First-principles data

r2SCAN+rVV10 predicts that triclinic C18H15Cl3O2 (P-1) has a C 2p PDOS per atom integrated over occupied states of 2.7, a mean energy of the filled carbon 2p states measured from the valence band edge of -4.70 eV, a H 1s PDOS per atom integrated over occupied states of 0.7, a mean energy of the filled hydrogen 1s states measured from the valence band edge of -5.67 eV, an O 2p PDOS per atom integrated over occupied states of 4.2 and a mean energy of the filled oxygen 2p states measured from the valence band edge of -5.31 eV.
r2SCAN gives rhombohedral Hf3Cu3S8 (R-3m) a Cu 3d PDOS per atom integrated over occupied states of 9.6, a band center ε_3d − EF of occupied Cu states of -2.11 eV, a Hf 5d PDOS per atom integrated over occupied states of 2.6, a S 3p PDOS per atom integrated over occupied states of 4.7 and a band center ε_3p − EF of occupied S states of -3.59 eV.
r2SCAN predicts that tetragonal Ag4Mg3 (I4/mmm) has an Ag 4d PDOS per atom integrated over occupied states of 9.9 and a band center ε_4d − EF of occupied Ag states of -5.12 eV.
r2SCAN predicts that orthorhombic AuBa (Cmcm) has a Ba 5p PDOS per atom integrated over occupied states of 6.0, a band center ε_5p − EF of occupied Ba states of -14.30 eV, an Au 5d PDOS per atom integrated over occupied states of 9.8 and a band center ε_5d − EF of occupied Au states of -4.61 eV.
r2SCAN predicts that monoclinic Pd2Ni2TiZrHfAs4 (Pm) has an As 4p PDOS per atom integrated over occupied states of 3.8 and a band center ε_4p − EF of occupied As states of -4.37 eV.
r2SCAN gives Ce2Te4O11Cl2 (P-1) a Te 5p PDOS per atom integrated over occupied states of 1.9, a mean energy of the filled tellurium 5p states measured from the valence band edge of -4.06 eV, a Cl 3p PDOS per atom integrated over occupied states of 5.6, a mean energy of the filled chlorine 3p states measured from the valence band edge of -1.02 eV, an O 2p PDOS per atom integrated over occupied states of 4.8 and a mean energy of the filled oxygen 2p states measured from the valence band edge of -2.43 eV.
r2SCAN gives Fe3Ta2S8 (Pbam) a Fe 3d PDOS per atom integrated over occupied states of 6.5, a band center ε_3d − EF of occupied Fe states of -3.11 eV, a Ta 5d PDOS per atom integrated over occupied states of 3.8, a S 3p PDOS per atom integrated over occupied states of 4.5 and a band center ε_3p − EF of occupied S states of -3.94 eV.
r2SCAN predicts that Ca3GaGe2 (Pnma) has a Ga 4s PDOS per atom integrated over occupied states of 1.2, a band center ε_4s − EF of occupied Ga states of -6.96 eV, a Ga 4p PDOS per atom integrated over occupied states of 2.6, a band center ε_4p − EF of occupied Ga states of -3.11 eV, a Ge 4s PDOS per atom integrated over occupied states of 1.6 and a band center ε_4s − EF of occupied Ge states of -8.12 eV.
r2SCAN gives tetragonal FeMn2Ge5 (P-4n2) a Ge 4p PDOS per atom integrated over occupied states of 2.7 and a band center ε_4p − EF of occupied Ge states of -4.35 eV.
r2SCAN+rVV10 gives orthorhombic C6H14Ge3N2O6 (P2_12_12) a N 2p PDOS per atom integrated over occupied states of 4.0, a mean energy of the filled nitrogen 2p states measured from the valence band edge of -5.41 eV, a H 1s PDOS per atom integrated over occupied states of 0.6, a mean energy of the filled hydrogen 1s states measured from the valence band edge of -5.53 eV, a Ge 4s PDOS per atom integrated over occupied states of 0.6 and a mean energy of the filled germanium 4s states measured from the valence band edge of -7.31 eV.
r2SCAN predicts that rhombohedral Zr2PS (R3m) has a Zr 4d PDOS per atom integrated over occupied states of 3.2, a band center ε_4d − EF of occupied Zr states of -3.52 eV, a P 3p PDOS per atom integrated over occupied states of 3.7, a band center ε_3p − EF of occupied P states of -4.49 eV, a S 3p PDOS per atom integrated over occupied states of 4.6 and a band center ε_3p − EF of occupied S states of -5.49 eV.
r2SCAN+rVV10 gives monoclinic Bi2Au5Sb2 (C2/m) an Au 5d PDOS per atom integrated over occupied states of 9.7, a band center ε_5d − EF of occupied Au states of -4.73 eV, a Bi 6s PDOS per atom integrated over occupied states of 1.9, a band center ε_6s − EF of occupied Bi states of -11.07 eV, a Bi 6p PDOS per atom integrated over occupied states of 3.2 and a band center ε_6p − EF of occupied Bi states of -3.29 eV.
r2SCAN predicts that rhombohedral ZnNi2Ba (R-3m) has a Ba 5p PDOS per atom integrated over occupied states of 6.0, a band center ε_5p − EF of occupied Ba states of -13.91 eV, a Ni 3d PDOS per atom integrated over occupied states of 9.1, a band center ε_3d − EF of occupied Ni states of -1.62 eV, a Zn 3d PDOS per atom integrated over occupied states of 10 and a band center ε_3d − EF of occupied Zn states of -7.24 eV.
r2SCAN predicts that Mg2Pd3Al9 (C2/c) has a Pd 4d PDOS per atom integrated over occupied states of 9.3, a band center ε_4d − EF of occupied Pd states of -4.70 eV, an Al 3p PDOS per atom integrated over occupied states of 2.3 and a band center ε_3p − EF of occupied Al states of -4.00 eV.
r2SCAN+rVV10 predicts that triclinic Na2Mg(SO4)2·16H2O (P-1) has a H 1s PDOS per atom integrated over occupied states of 0.4, a mean energy of the filled hydrogen 1s states measured from the valence band edge of -6.10 eV, a S 3p PDOS per atom integrated over occupied states of 1.2, a mean energy of the filled sulfur 3p states measured from the valence band edge of -5.60 eV, an O 2p PDOS per atom integrated over occupied states of 5.0 and a mean energy of the filled oxygen 2p states measured from the valence band edge of -2.71 eV.
r2SCAN predicts that tetragonal AlRh4Ca2Si3 (P-4m2) has a Rh 4d PDOS per atom integrated over occupied states of 8.5, a band center ε_4d − EF of occupied Rh states of -3.16 eV, an Al 3p PDOS per atom integrated over occupied states of 2.1, a band center ε_3p − EF of occupied Al states of -3.77 eV, a Si 3p PDOS per atom integrated over occupied states of 2.9 and a band center ε_3p − EF of occupied Si states of -3.79 eV.